Computed values

formula & space group & case & method & remark & result \\
\hline
Pd3Zn3Al2 & Pmm2 & at 9 GPa & GGA-PBE & - & electronic DOS g(E$_F$) 0.280 states/eV per atom \\
Co$_2$NiCu & Pmm2 & under biaxial strain of -1.2% in the (001) plane & GGA-PBEsol & - & magnetization M 0.95 μB/atom \\
ordered Hf$_{0.75}$Zr$_{0.25}$SSe & P3m1 & under biaxial strain of +1.6% in the (0001) plane & PET-OMat-S+D3(BJ) (machine-learned potential) & - & cell volume per atom 23.5 A^3/atom \\
CoTi & Pm-3m & at 6 GPa & EAM (force field) & - & cell volume per atom 13.6 A^3/atom \\
ordered In$_{0.375}$Ga$_{0.625}$Se$_{0.75}$S$_{0.25}$ & P3m1 & - & rev-vdW-DF2 & - & electron band mass 0.10 m_0 \\
H2CoO2 & P-3m1 & +0.8% biaxial strain in the (0001) plane & r2SCAN+rVV10 & - & cell volume per atom 7.7 A^3/atom \\
ScTaO$_4$ & Pc & under biaxial strain of -1% in the (010) plane & r2SCAN meta-GGA & - & cell volume per atom 10.8 A^3/atom \\
MoZn$_3$ & Pm$\bar{3}$m & - & r2SCAN meta-GGA & doubtful & average Fermi velocity 5.145 10⁵ m/s \\